Simulation summary

- ScNi3N (#221): r²SCAN magnetic moment 0.00 μB per atom
- CuFe2F6 (P-1): r²SCAN+U magnetic moment 0.00 μB per atom
- post-perovskite Mn2O3 (Cmcm): r²SCAN+rVV10 magnetic moment 0.00 μB per atom
- BiBr (#12): r²SCAN+D4 magnetic moment 0.00 μB per atom
- CsBaBi (#129): r²SCAN magnetic moment 0.00 μB per atom
- ErOs2Si2 (#139): r²SCAN (remark: 4f moments left out) magnetic moment 0.00 μB per atom
- CaVO3 (#74): r²SCAN magnetic moment 0.20 μB per atom
- Sr2LuWO6 (#12): r²SCAN+U magnetic moment 0.00 μB per atom
- AsTeCl (#164): r²SCAN+D4 magnetic moment 0.00 μB per atom
- TaAs (I41md): r²SCAN magnetic moment 0.00 μB per atom
- CaSO4 (#121): r²SCAN magnetic moment 0.00 μB per atom
- Li2BeBr4 (#164): r²SCAN+rVV10 magnetic moment 0.00 μB per atom
- Si7O2N7H3 (P1): r²SCAN magnetic moment 0.00 μB per atom
- ScTiN2 (#166): r²SCAN magnetic moment 0.00 μB per atom
- Be3H4ClF (#1): r²SCAN magnetic moment 0.00 μB per atom
- RuTa2N2 (#139): r²SCAN magnetic moment 0.18 μB per atom
- LiVF3 (#166): r²SCAN magnetic moment 0.00 μB per atom
- LuBiO3 (#36): r²SCANh magnetic moment 0.00 μB per atom
- NaGeB3 (#58): r²SCAN magnetic moment 0.00 μB per atom
- LuHO (#62): r²SCAN+rVV10 magnetic moment 0.00 μB per atom
- TiTaN (#157): r²SCAN magnetic moment 0.00 μB per atom
- CsLuCd3S5 (R3m): r²SCAN magnetic moment 0.00 μB per atom
- EuPtBi (F-43m): r²SCAN+rVV10 magnetic moment 0.00 μB per atom
- Al3NSO6 (#160): r²SCAN magnetic moment 0.00 μB per atom
- AgMgF5 (#11): r²SCAN magnetic moment 0.00 μB per atom
- NaLiF2 (R-3m): r²SCAN magnetic moment 0.00 μB per atom
- RbLaO2 (#194): PBE magnetic moment 0.00 μB per atom
- TiVPd2Ga2 (#194): r²SCAN magnetic moment 0.00 μB per atom
- KBOS (Cmc21): PBE magnetic moment 0.00 μB per atom
- K4GeSe4 (#215): HSEsol magnetic moment 0.00 μB per atom
- SrCa2Bi2 (#62): r²SCANh magnetic moment 0.00 μB per atom
- LiPaO3 (#161): r²SCAN magnetic moment 0.00 μB per atom